Calculated properties

Formula  Space group  Case  Method  Remark  Result
Ru on W's site in free-standing monolayer 2H-WSe2  -  -  dielectric-dependent range-separated hybrid r2SCAN  a charge is only barely stable; such values missed their lab check  (2+/+) double donor level above the valence band 0.09 eV; (2+/+) double donor level below the conduction band 2.48 eV; ε(+2/+1) − E_vac -5.67 eV
amorphous Al2O3 with 7.2 OH per nm²  -  reaction O-H* + MoOCl4 → O-MoOCl3* + HCl at a full inhibitor layer of acetylacetone (enol) (bound by Hacac + OH* → C5H7O2* + H2O; 3.6 per nm²), 1.11 nm² cell, gas at 10 Pa  transition-state theory on r2SCAN+rVV10  not checked against measurements; a product has no bond to the surface, and might desorb; from a constrained structure, not a true saddle; one patch of a glass that a learned potential made; the slab has a lower form; with estimated vibrations  log10 k_r (reverse reaction, k_r in s⁻¹) at 400 °C 10.8
Mo adatom at a close-packed Cu(100) step  -  -  RPBE  the adatom is metastable, as it's lower once it enters or rearranges the surface  relative energy of the lower-edge step site (terrace = 0) -0.530 eV
β-phase Si3N4(0001) with surface group densities of 6.0 nm⁻² (NH2) and 6.0 nm⁻² (NH)  -  reaction N-H* + SiCl4 → N-SiCl3* + HCl (first ligand exchange), surface supercell of 1.50 nm²  r2SCAN+rVV10  -  Si-N bond length of the newly formed bond in the product 1.66 Å
amorphous InGaZnO4 cooled from the melt at 270 K/ps  -  Zn atom (with a share of the trapped electrons; neighbours O at 1.92, 2.10 and 2.19 Å; nearest metal In at 2.68 Å; 1.73 Å from the defect) at an O vacancy (charge 0; the missing O was bonded to 1 In and 3 Zn; nearest metals In at 1.4 Å, Zn at 1.7 Å, Zn at 2.1 Å, Zn at 2.4 Å and Ga at 3.7 Å)  LAK ΔSCF on r2SCAN geometries  not checked against measurements; a learned potential made the glass  E_B(Zn 2p) − ⟨E_B(Zn 2p, defect-free film)⟩ 0.67 eV
Ir(111), with a quarter layer of O in fcc hollows (2×2)  -  C atom (in C2H5; bonded to 2 H and C, and to Ir of the surface) of reacted GaEt3 (split into C2H5Ga (on Ir and O), C2H5 (on O) and C2H5 (on Ir)), coverage 0.98 per nm²  PBEsol ΔSCF on r2SCAN+rVV10 geometries  its lab check passed, but had no case like this; other products may be lower  C 1s BE (vs. E_F, one-point calibration to experiment) 282.87 eV
one adsorbed aluminum atom on a dimerized Si(100)-(2×1) surface whose dimer atoms each carry a single hydrogen atom  -  -  transition-state theory on HSE06//r2SCAN+rVV10 with r2SCAN+rVV10's prefactor  the same calculation in r2SCAN+rVV10 missed its lab check on barriers; may depend on the cell and k-mesh; only a scale, as the barrier is under 3 kT  Γ_hop per path in the easiest direction at 250 °C 2.8e+11 s⁻¹; Γ_hop per path in the easiest direction at 400 °C 4.6e+11 s⁻¹
hafnium nitride  Fm-3m  random distribution of hafnium vacancies, defect-to-lattice-site ratio 5.8:100, corresponding to 12% of the hafnium positions  DFT (PBEsol)  -  mass density 12.7 g/cc; volume change relative to the perfect crystal with the same number of lattice sites (uncertainty at least 0.5 percentage points) -1.0 %
ion-pair production in the gas phase (e + PtCl(CO)2 → Pt(CO)2⁺ + Cl⁻ + e)  -  -  B2GP-PLYP-D3(BJ)//ωB97X-D3(BJ)  not checked against measurements  thermodynamic threshold (T = 0 K) 7.59 eV
O vacancy in the near-interface region of crystalline monoclinic HfO2(001) on amorphous SiO2  -  layer: amorphous SiO2, distance from interface 1: 2.0 Å, bonded atoms: 2 Si  TASK  one site in one model; a nearby site is lower; a lower state of another sort isn't counted; the same calculation in HSE06 missed its lab check  effective electron correlation energy, U_eff, of the defect in charge state +1 -0.26 eV
gaseous chlorodimethylaluminium (AlMe2Cl)  -  C atom (bonded to 3 H and Al; one of 2 alike), single molecule in vacuum  HSE06 ΔSCF on r2SCAN+rVV10 geometries  its lab check passed, but lacked some of these elements  E_B(C 1s) (E_vac = 0, calibrated to one experimental line) 289.94 eV; C 1s chemical shift referenced to the carbon atom bonded to 4 H in the free CH4 molecule -0.90 eV
the reaction CoCp2* → Co(Cp)* + (Cp)* on Al/Co-terminated CoAl(110)  -  -  harmonic transition-state theory on r2SCAN+rVV10//rev-vdW-DF2  the same calculation in rev-vdW-DF2 missed its lab check on barriers; the program warned about an electronic state; the saddle has no imaginary mode on a rigid slab; the energy of spin polarization is rev-vdW-DF2's; DFT didn't follow the whole path; the slab's lower magnetic state isn't used  lg(k_fwd/s⁻¹) at 200 °C 2.1; lg(k_fwd/s⁻¹) at 300 °C 3.9; lg(k_fwd/s⁻¹) at 400 °C 5.2